Simulation summary

Task: estimate the r2SCAN+rVV10 result for AlCuSe₄Zn₂ (I4̄2m).
Answer: magnetic moment 0.00 μB per atom

Task: estimate the DFT-PBEsol result for NScZr₂ (P6₃/mmc) (remark: the magnetic order is undecided).
Answer: largest atomic moment 0.13 μB, magnetisation 0.05 T, size of the spin polarisation at Fermi level 38 % and lead of parallel spins over the best other order 2 meV per magnetic atom

Task: estimate the DFT-PBEsol result for C₅MoZr₄ (R3̄m).
Answer: magnetic moment 0.00 μB per atom

Task: estimate the the study of adsorption in HSE06+D4 (starting from r2SCAN's structures) result for the Nb₃O₆Ti (101̄1) surface (R3̄).
Answer: adsorption energy of CO by HSE06+D4 -0.65 eV, adsorption energy of H2O by HSE06+D4 -1.24 eV and adsorption energy of CO less that of H2O by HSE06+D4 0.59 eV

Task: estimate the DFT-r2SCAN result for NiOsSb₄ (P2₁).
Answer: density 9.40 g/cm³, energy above competing phases 43 meV/atom, cohesive energy 3.92 eV/atom and states at Fermi level 0.04 per eV per atom

Task: estimate the DFT-PBEsol result for the As₂SSc₃ (103) surface (Immm).
Answer: work function 3.61 eV

Task: estimate the a search for surface states (r2SCAN) result for AsN₃Th₃ (R3m).
Answer: calculated part of the gap that surface states fill 0.14 eV, calculated reach of filled surface states into the gap 0.01 eV and calculated reach of empty surface states into the gap 0.13 eV

Task: estimate the DFT-r2SCAN result for LiBiGe3Te5 (Cm).
Answer: calculated band gap 0.82 eV

Task: estimate the HSE06+D3 result for AsCuIn₂Te₂ (I4̄m2).
Answer: calculated band gap 0.79 eV

Task: estimate the r2SCAN+rVV10 result for Au₃HgSr₂ (Cm).
Answer: volume 24.9 Å³ per atom

Task: estimate the DFT-r2SCAN result for chalcopyrite InLiTe₂.
Answer: volume 33.8 Å³ per atom

Q: What does r2SCAN+rVV10 give for the (11-20) surface of CdZn4Se5 (R3m)?
A: The surface energy is 0.49 J/m².

Task: estimate the DFT-r2SCAN result for the Ge₃Hf₃Zr₂ (011) surface (Cmcm).
Answer: surface energy 1.87 J/m²

Task: estimate the DFT-HSE06 result for LuO₃V (Pnma).
Answer: volume 10.9 Å³ per atom

Q: What does HSE06, as a correction to r2SCAN+rVV10 give for the (010) surface of GdTaO4 (P2/c)?
A: The ionisation energy by HSE06 is 8.53 eV and the electron affinity by HSE06 at the most stable face is 2.86 eV.

Task: estimate the DFT-r2SCAN result for the GaSb₂Ti₅ (101) surface (I4/mcm).
Answer: adsorption energy of whole H2O in r2SCAN -1.22 eV

Task: estimate the DFT-r2SCAN result for the (311) surface of MgHfCu4 (F-43m).
Answer: surface energy 1.78 J/m²

Q: What does DFT-r2SCAN give for Al₈Ca₃O₁₆Zr (Cm)?
A: The volume is 10.3 Å³ per atom.

Q: What does DFT-r2SCAN give for the (001) surface of KNaLaNbO5 (P4/nmm)?
A: The surface energy is 0.62 J/m².

Task: estimate the DFT-r2SCAN result for C₂₄MgZr₃₆ (R3̄) (non-spin-polarized).
Answer: volume 15.9 Å³ per atom

Q: What does DFT-HSE06 give for cubic BaTiO3 (Pm-3m)?
A: The calculated band gap is 3.22 eV.
As measured, it has a band gap of 3.41 eV (thermal gap from high-temperature equilibrium conductivity (above 600 C), conductivity minimum vs PO2).

Q: What does r2SCAN, without spin-orbit coupling, at 300 K give for O₈SnTi₃ (Immm)?
A: The density-of-states mass of the electrons is 1.42 mₑ and the density-of-states mass of the holes is 2.00 mₑ.

Q: What does DFT-r2SCAN give for Ag2MgSiS4 (I-42m)?
A: The formation energy is -0.77 eV per atom.

Task: estimate the DD-r2SCANH with spin-orbit coupling result for SrSiF6 (R-3m).
Answer: excess of the least direct gap over the band gap by DD-r2SCANH 0.00 eV

Task: estimate the DFT-r2SCAN result for marcasite-type FeP₂.
Answer: magnetic moment 0.00 μB per atom

Q: What does DFT-r2SCAN give for the AlHfScSi₂ (110) surface (Imm2)?
A: The work function is 4.43 eV.

Task: estimate the DFT-HSE06 result for Cu2InS3 (Fdd2).
Answer: calculated band gap 0.00 eV

Q: What does DFT-PBEsol give for Al₂LiPd (Fm3̄m)?
A: The shear modulus is 60 GPa and the Young's modulus is 153 GPa.

Task: estimate the a hydrogen-like model (on r2SCAN+rVV10's band mass) result for Ta on Bi's site in Bi4GeS7 (P-3m1) (remark: a hydrogen-like estimate).
Answer: defect's donor level by HSE06, below the conduction-band bottom 0.00 eV and defect's deepest level by HSE06, from the nearer band edge 0.00 eV

Q: What does DFT-r2SCAN give for the Cu₂NaS₂ (101̄1) surface (P3̄m1)?
A: The surface energy is 0.31 J/m².

Q: What does r2SCAN+rVV10 give for the Ho₂Se₂Te (013) surface (Fddd)?
A: The surface energy is 0.58 J/m².

Task: estimate the DFT-r2SCAN result for Al₅Ir (I4/mcm).
Answer: shear modulus 57 GPa and Young's modulus 147 GPa